{"compound": "clean α-Al2O3(0001) surface", "system": "surface Al atom (bonded to 3 O, and to N of the adsorbate; 0.4 Å above the adsorbate-free surface's top heavy atom) beside reacted trisilylamine (split into H8NSi3 (on Al and O) and H (on Al)), surface concentration Γ = 0.73 nm⁻²", "method": "r2SCAN on r2SCAN+rVV10 geometries", "remark": "other products may be lower", "Al Bader charge (ground state) [e]": 2.47, "q_Bader(Al) with the core hole (hole charge included) [e]": 2.90}